Computed values

Formula & Symmetry & System & Method & Remark & Result \\
\hline
intermetallic Pd$_{2}$CuIn & #139 & neutral Cu-on-In antisite, supercell of 32 atoms & PBEsol & - & density of states within about 0.4 eV of the Fermi level 0.283 states/eV per atom \\
Sc4Zn3Si & R-3m & neutral Sc-on-Zn antisite (next to 8 Sc, 3 Si and 3 Zn), 32-atom cell, from the pure elements & TM & doubtful: it includes the strain energy of another functional's geometry & formation energy 1.31 eV \\
Hf$_{3}$Zr$_{2}$Se$_{6}$Te$_{4}$ & #156 & neutral Se vacancy (site 1 of 6), supercell of 45 atoms & HSE06+D3(BJ) & - & density of states within about 0.4 eV of the Fermi level 0.258 states/eV per atom \\
potassium barium thorium sulfide (K$_{2}$BaThS$_{4}$) & #10 & Sb substitutional on S (next to 2 Ba, 3 K and 1 Th), on 1 of 16 sublattice sites & DD-r²SCANH & doubtful & calculated widest gap near the Fermi level 1.957 eV \\